Calculated properties

orthorhombic lithium magnesium tantalum oxide LiMgTaO3 (Imm2, no. 44) by r²SCAN+rVV10 => net moment 0.00 μB per atom
triclinic iron oxide Fe12O13 (P-1, no. 2) by r²SCAN+U => net moment 0.00 μB per atom
La5Si3O13 (P63/m) by r²SCAN => net moment 0.00 μB per atom
orthorhombic nickel manganese nitride Ni2Mn8N9 (Cmmm, no. 65) by r²SCAN (remark: the magnetic order is undecided) => net moment 0.04 μB per atom